Computed values

Compound, Space group, System, Method, Remark, E_surf [J/m²], experiment
Ba₂ZnO₃ (001), C2/c, 18.7 Å film, DFT (PBEsol), -, 0.78, -
Hf4CN2, I4/mmm, "(100) surface, 6.7 Å film", PET-OMat-S (machine-learned potential), -, 1.59, -
ordered In₀.₂₅Ga₀.₂₅Al₀.₅Sb (010), Cm, 11.0 Å film, DFT (r2SCAN), doubtful: it includes the strain energy of another functional's geometry, 0.56, -
rock-salt MgSe, Fm-3m, "(110) surface, 9.7 Å film", PET-MAD-S 1.6 (machine-learned potential), -, 0.90, -
face-centered cubic Ti (001), -, 12.2 Å film, DFT (PBE), doubtful: it includes the strain energy of another functional's geometry, 1.61, "Ti (phase not stated): mean surface energy = 1.7 J/m² (high temperature, printed temperature unit doubtful)"
β-Si₃N₄ (0001), P6₃/m, 4.4 Å film, DFT (r2SCAN), doubtful: it includes the strain energy of another functional's geometry, 3.18, "Si3N4 (phase not stated): mean surface energy = 1.8 J/m² (powder, clean, not oxidised)"
CoNiAl₂ (110), P4/mmm, 8.0 Å film, PET-OMat-S (machine-learned potential), -, 1.77, -
FeSb₂ (001), Pnnm, 6.2 Å film, DFT (PBE), doubtful: it includes the strain energy of another functional's geometry, 1.28, -